Calculated properties

Ru<sub>2</sub>YBP (space group Cmcm); optPBE-vdW; density of states within about 0.4 eV of the Fermi level: 0.557 states/eV per atom